Simulation summary

Q: What does binary-encounter-Bethe (BEB) theory on Hartree-Fock orbitals with an ωB97M-V threshold give for gaseous FeF2(CO)3 (name: tricarbonyldifluoroiron) (remark: not checked against measurements; Hartree-Fock's electronic state may differ from DFT's)?
A: The total electron-impact ionization cross section at 10 eV is 0.0197 Å², the total electron-impact ionization cross section at 12 eV is 0.0684 Å², the total electron-impact ionization cross section at 15 eV is 0.210 Å², the total electron-impact ionization cross section at 20 eV is 1.52 Å², the total electron-impact ionization cross section at 30 eV is 5.26 Å² and the total electron-impact ionization cross section at 50 eV is 9.41 Å².

Q: What does binary-encounter-Bethe (BEB) theory on Hartree-Fock orbitals with an ωB97M-V threshold give for gaseous [AlMe2(OiPr)]2 (name: isopropoxodimethylaluminium dimer) (remark: not checked against measurements)?
A: The total electron-impact ionization cross section at 10 eV is 0.183 Å², the total electron-impact ionization cross section at 12 eV is 0.813 Å², the total electron-impact ionization cross section at 15 eV is 3.29 Å², the total electron-impact ionization cross section at 20 eV is 11.0 Å², the total electron-impact ionization cross section at 30 eV is 22.7 Å² and the total electron-impact ionization cross section at 50 eV is 32.6 Å².

Q: What does binary-encounter-Bethe (BEB) theory on Hartree-Fock orbitals with an ωB97M-V threshold give for gaseous OsOCl (name: chlorooxoosmium) (remark: not checked against measurements; Hartree-Fock's electronic state may differ from DFT's)?
A: The total electron-impact ionization cross section at 10 eV is 0.0367 Å², the total electron-impact ionization cross section at 12 eV is 0.274 Å², the total electron-impact ionization cross section at 15 eV is 1.12 Å², the total electron-impact ionization cross section at 20 eV is 3.09 Å², the total electron-impact ionization cross section at 30 eV is 5.91 Å² and the total electron-impact ionization cross section at 50 eV is 8.28 Å².

Task: estimate the binary-encounter-Bethe (BEB) theory on Hartree-Fock orbitals with an ωB97M-V threshold result for gaseous SnEt3Cl (name: chlorotriethyltin) (remark: not checked against measurements).
Answer: total electron-impact ionization cross section at 10 eV 0.236 Å², total electron-impact ionization cross section at 12 eV 0.950 Å², total electron-impact ionization cross section at 15 eV 3.27 Å², total electron-impact ionization cross section at 20 eV 8.74 Å², total electron-impact ionization cross section at 30 eV 16.5 Å² and total electron-impact ionization cross section at 50 eV 22.7 Å²

Task: estimate the binary-encounter-Bethe (BEB) theory on Hartree-Fock orbitals with an ωB97M-V threshold result for gaseous ReO(OMe) (name: methoxooxorhenium) (remark: not checked against measurements; Hartree-Fock's electronic state may differ from DFT's).
Answer: total electron-impact ionization cross section at 10 eV 0.199 Å², total electron-impact ionization cross section at 12 eV 0.606 Å², total electron-impact ionization cross section at 15 eV 1.50 Å², total electron-impact ionization cross section at 20 eV 3.55 Å², total electron-impact ionization cross section at 30 eV 6.70 Å² and total electron-impact ionization cross section at 50 eV 9.44 Å²

Task: estimate the binary-encounter-Bethe (BEB) theory on Hartree-Fock orbitals with an ωB97M-V threshold result for gaseous GeOI2 (name: diiodooxogermanium) (remark: not checked against measurements).
Answer: total electron-impact ionization cross section at 10 eV 0.0256 Å², total electron-impact ionization cross section at 12 eV 0.706 Å², total electron-impact ionization cross section at 15 eV 2.95 Å², total electron-impact ionization cross section at 20 eV 6.38 Å², total electron-impact ionization cross section at 30 eV 10.5 Å² and total electron-impact ionization cross section at 50 eV 13.3 Å²

Task: estimate the binary-encounter-Bethe (BEB) theory on Hartree-Fock orbitals with an ωB97M-V threshold result for gaseous ZnH(NHtBu) (name: (tert-butylamido)hydridozinc) (remark: not checked against measurements).
Answer: total electron-impact ionization cross section at 10 eV 0.348 Å², total electron-impact ionization cross section at 12 eV 0.757 Å², total electron-impact ionization cross section at 15 eV 2.14 Å², total electron-impact ionization cross section at 20 eV 5.53 Å², total electron-impact ionization cross section at 30 eV 10.6 Å² and total electron-impact ionization cross section at 50 eV 15.0 Å²

Q: What does binary-encounter-Bethe (BEB) theory on Hartree-Fock orbitals with an ωB97M-V threshold give for gaseous IrBr(CO)3 (name: bromotricarbonyliridium) (remark: not checked against measurements; Hartree-Fock's electronic state may differ from DFT's)?
A: The total electron-impact ionization cross section at 10 eV is 0.180 Å², the total electron-impact ionization cross section at 12 eV is 0.943 Å², the total electron-impact ionization cross section at 15 eV is 2.84 Å², the total electron-impact ionization cross section at 20 eV is 5.72 Å², the total electron-impact ionization cross section at 30 eV is 10.8 Å² and the total electron-impact ionization cross section at 50 eV is 15.2 Å².

Q: What does binary-encounter-Bethe (BEB) theory on Hartree-Fock orbitals with an ωB97M-V threshold give for gaseous BCl(NH2)2 (name: diaminochloroborane) (remark: not checked against measurements)?
A: The total electron-impact ionization cross section at 10 eV is 0.0207 Å², the total electron-impact ionization cross section at 12 eV is 0.291 Å², the total electron-impact ionization cross section at 15 eV is 1.32 Å², the total electron-impact ionization cross section at 20 eV is 3.33 Å², the total electron-impact ionization cross section at 30 eV is 6.46 Å² and the total electron-impact ionization cross section at 50 eV is 9.16 Å².

Q: What does binary-encounter-Bethe (BEB) theory on Hartree-Fock orbitals with an ωB97M-V threshold give for gaseous BiCl2 (name: bismuth dichloride) (remark: not checked against measurements)?
A: The total electron-impact ionization cross section at 10 eV is 0.235 Å², the total electron-impact ionization cross section at 12 eV is 0.564 Å², the total electron-impact ionization cross section at 15 eV is 2.21 Å², the total electron-impact ionization cross section at 20 eV is 5.00 Å², the total electron-impact ionization cross section at 30 eV is 8.35 Å² and the total electron-impact ionization cross section at 50 eV is 10.7 Å².

Q: What does binary-encounter-Bethe (BEB) theory on Hartree-Fock orbitals with an ωB97M-V threshold give for gaseous Te(tBu) (name: (tert-butyl)tellurium) (remark: not checked against measurements)?
A: The total electron-impact ionization cross section at 10 eV is 0.711 Å², the total electron-impact ionization cross section at 12 eV is 1.84 Å², the total electron-impact ionization cross section at 15 eV is 3.59 Å², the total electron-impact ionization cross section at 20 eV is 7.10 Å², the total electron-impact ionization cross section at 30 eV is 11.9 Å² and the total electron-impact ionization cross section at 50 eV is 15.4 Å².

Q: What does binary-encounter-Bethe (BEB) theory on Hartree-Fock orbitals with an ωB97M-V threshold give for gaseous MnCl(CO)5 (name: pentacarbonylchloromanganese) (remark: not checked against measurements; its ionization threshold is unsure; Hartree-Fock's electronic state may differ from DFT's)?
A: The total electron-impact ionization cross section at 10 eV is 0.346 Å², the total electron-impact ionization cross section at 12 eV is 0.956 Å², the total electron-impact ionization cross section at 15 eV is 2.26 Å², the total electron-impact ionization cross section at 20 eV is 4.65 Å², the total electron-impact ionization cross section at 30 eV is 10.3 Å² and the total electron-impact ionization cross section at 50 eV is 16.1 Å².